DFT results

Within r2SCAN+rVV10, tetragonal ScCdSn in I4/mmm is found to have a modulus of rigidity of 34 GPa and a Young's modulus of 90 GPa.

Within r²SCAN, triclinic Ag<sub>16</sub>Cu<sub>8</sub>RuO<sub>4</sub>(PO<sub>4</sub>)<sub>7</sub> in P1 is found to have a modulus of rigidity of 21 GPa and a Young's modulus of 57 GPa.

YCo(CN)6 in P63/mmc was studied in r²SCAN, where its modulus of rigidity equals 16 GPa and its Young's modulus equals 43 GPa.

orthorhombic Sc<sub>4</sub>AuS<sub>2</sub> in Cmcm was studied in r²SCAN, where its modulus of rigidity equals 51 GPa and its Young's modulus equals 130 GPa.

tetragonal Mn<sub>5</sub>GeB<sub>2</sub> in I4/mcm was studied in r²SCAN, where its modulus of rigidity equals 111 GPa and its Young's modulus equals 257 GPa.

Within r2SCAN+rVV10, Sc5SiTe4 in I4/m is found to have a modulus of rigidity of 40 GPa and a Young's modulus of 99 GPa.

orthorhombic ZnSiO<sub>3</sub> pyroxene was studied in r²SCAN, where its modulus of rigidity equals 52 GPa and its Young's modulus equals 123 GPa.

rhombohedral HgZnSe<sub>2</sub> in R3m was studied in r2SCAN+rVV10, where its modulus of rigidity equals 19 GPa and its Young's modulus equals 51 GPa.

Cu2ZnGeSeS3 in Cm was studied in r2SCAN+rVV10, where its modulus of rigidity equals 35 GPa and its Young's modulus equals 92 GPa.

Within r²SCAN, trigonal Ni<sub>2</sub>ZnSi<sub>2</sub> in P-3m1 is found to have a modulus of rigidity of 78 GPa and a Young's modulus of 202 GPa.

ErPdGa in Pnma was studied in r²SCAN, where its modulus of rigidity equals 28 GPa and its Young's modulus equals 78 GPa.

ZrCu2Zn9 in I41/amd was studied in r²SCAN, where its modulus of rigidity equals 62 GPa and its Young's modulus equals 157 GPa.

Within r2SCAN+U, triclinic Ba<sub>16</sub>Co<sub>15</sub>GaO<sub>48</sub> in P-1 is found to have a modulus of rigidity of 30 GPa and a Young's modulus of 81 GPa.

Within r²SCAN, hexagonal HfRe<sub>2</sub> in P6<sub>3</sub>/mmc is found to have a modulus of rigidity of 81 GPa and a Young's modulus of 222 GPa.

SmCo4B (samarium cobalt boride) in P6/mmm was studied in r²SCAN, where its modulus of rigidity equals 75 GPa and its Young's modulus equals 194 GPa.

Within r²SCAN, Hf2S3 in C2/m is found to have a modulus of rigidity of 55 GPa and a Young's modulus of 138 GPa.

C14 TiZn<sub>2</sub> in P6<sub>3</sub>/mmc was studied in r²SCAN, where its modulus of rigidity equals 79 GPa and its Young's modulus equals 194 GPa.

rhombohedral Mn<sub>2</sub>Fe<sub>4</sub>GeSi in R-3m was studied in r²SCAN, where its modulus of rigidity equals 79 GPa and its Young's modulus equals 200 GPa.

Within r²SCAN, rhombohedral Mg<sub>3</sub>MoO<sub>6</sub> in R3 is found to have a modulus of rigidity of 79 GPa and a Young's modulus of 202 GPa.

Within r²SCAN, orthorhombic Mn<sub>5</sub>Co<sub>6</sub>Ge in Immm is found to have a modulus of rigidity of 122 GPa and a Young's modulus of 305 GPa.

tetragonal Ti<sub>2</sub>N<sub>2</sub>F in I4/mmm was studied in r²SCAN, where its modulus of rigidity equals 122 GPa and its Young's modulus equals 310 GPa.

Within r²SCAN, Gd5Pd2Sb in I4/mcm is found to have a modulus of rigidity of 15 GPa and a Young's modulus of 41 GPa.

monoclinic Mn<sub>4</sub>Co<sub>5</sub>Ga in C2/m was studied in r²SCAN, where its modulus of rigidity equals 118 GPa and its Young's modulus equals 297 GPa.

Within r²SCAN, trigonal Ge<sub>2</sub>Te<sub>3</sub> in P-31m is found to have a modulus of rigidity of 10 GPa and a Young's modulus of 26 GPa.

monoclinic KAu<sub>2</sub>Cd<sub>3</sub> in C2/m was studied in LDA, where its modulus of rigidity equals 8 GPa and its Young's modulus equals 22 GPa.

Within r²SCAN, orthorhombic ZnScAlO<sub>4</sub> in Cmcm is found to have a modulus of rigidity of 78 GPa and a Young's modulus of 204 GPa.

orthorhombic MoCrP<sub>2</sub> in Pmn2<sub>1</sub> was studied in r²SCAN, where its modulus of rigidity equals 105 GPa and its Young's modulus equals 244 GPa.

hexagonal YHf<sub>2</sub>N<sub>3</sub> in P6<sub>3</sub>mc was studied in r²SCAN, where its modulus of rigidity equals 167 GPa and its Young's modulus equals 405 GPa.

monoclinic Ca<sub>5</sub>VO<sub>6</sub> in C2/m was studied in r2SCAN+U, where its modulus of rigidity equals 85 GPa and its Young's modulus equals 208 GPa.

rhombohedral Sc<sub>2</sub>MgO in R-3m was studied in PBEsol, where its modulus of rigidity equals 42 GPa and its Young's modulus equals 108 GPa.

trigonal LaCuCdAs<sub>2</sub> in P3m1 was studied in r²SCAN, where its modulus of rigidity equals 23 GPa and its Young's modulus equals 62 GPa.

Within LDA, MgGa2GeN4 in I-42m is found to have a modulus of rigidity of 98 GPa and a Young's modulus of 250 GPa.